DFT results

(111)-oriented Si slab terminated with one H per top atom and then given 2.6 F-for-H substitutions per nm², recoil ejection of SiF from the surface, 1.15 nm² cell, 0 K, one simulation of a 7.678 eV kick along the outward normal to the whole SiF unit, which is anchored by 3 Si-Si bonds and whose Si sits 1.62 Å below the top atom; r2SCAN molecular dynamics; change in SiF height from 0 to 10.3 fs 0.56 Å; change in SiF height from 0 to 20.8 fs 1.06 Å; change in SiF height from 0 to 34.3 fs 1.54 Å; change in SiF height from 0 to 52.3 fs 2.02 Å; change in SiF height from 0 to 74.8 fs 2.50 Å; change in SiF height from 0 to 107.8 fs 3.01 Å